Computed values

Q: What does HSE12 give for the (110) facet of orthorhombic SrCaGa2 (Amm2) (9.1 Å film)?
A: The work function is 3.02 eV.

Task: estimate the PBEsol result for the (001) facet of orthorhombic AuBi (Fddd) (11.6 Å film).
Answer: work function 4.50 eV

Task: estimate the PBEsol result for the (110) facet of tetragonal Sc2IrPt (P4/mmm) (9.1 Å film).
Answer: work function 4.03 eV

Q: What does LDA give for the (001) facet of orthorhombic MoNiB2 (Pnma) (13.4 Å film)?
A: The work function is 4.92 eV.

Task: estimate the HSE06 result for the (100) facet of tetragonal LaRhPdSbAs (P4/nmm) (13.4 Å film).
Answer: work function 4.22 eV

Task: estimate the r2SCAN result for the (100) facet of tetragonal TaNb2CrN2 (P4/nmm) (7.6 Å film) (remark: doubtful).
Answer: work function 3.73 eV

Task: estimate the HISS result for the (010) facet of orthorhombic Hf2TiIrO8 (Cmm2) (10.1 Å film).
Answer: work function 6.30 eV

Task: estimate the r2SCAN+rVV10 result for the (100) facet of monoclinic Fe8Co2Si (C2/m) (13.7 Å film).
Answer: work function 4.46 eV